DFT results

[r²SCAN+rVV10] CaN2F2 in C2/m, (10-2) surface, ending in NF over Ca, from the bulk band edges: conduction band minimum below the vacuum level = 1.99 eV
[r²SCAN+U] Sr2FeSbO6 in I4/m, #87, (001) surface plane, terminated by Sr2O2 over FeSbO4, from the bulk band edges: conduction band minimum below the vacuum level = 1.36 eV
[r²SCAN+rVV10] vacancy-ordered double perovskite Cs2TeBr6 in Fm-3m, (331) surface, ending in 2 Br (out of CsBr3) over CsBr (out of CsBr3) and Te, from the bulk band edges: conduction band minimum below the vacuum level = 4.29 eV
[HSE] Cr2P5O16 in P2/c, #13, (010) surface plane, terminated by 2 P over 4 O, from the bulk band edges: conduction band minimum below the vacuum level = 7.40 eV
[r²SCAN] ZnBeGe2N4 in I-4, #82, (110) surface plane, terminated by ZnGeN2 over N, from the bulk band edges: conduction band minimum below the vacuum level = 3.09 eV
[HSE] cubic antiperovskite Ca3GeO in Pm-3m, (210) surface, ending in half a plane of CaGe over Ca2O, from the bulk band edges: conduction band minimum below the vacuum level = 2.29 eV
[r²SCAN] B2AsP in I-42d, #122, (001) surface plane, terminated by half a plane of B over AsP, from the bulk band edges: conduction band minimum below the vacuum level = 3.68 eV
[HSE] LiBeAs in P4/nmm, (100) surface, ending in half a plane of LiBeAs over LiBeAs, from the bulk band edges: conduction band minimum below the vacuum level = 2.99 eV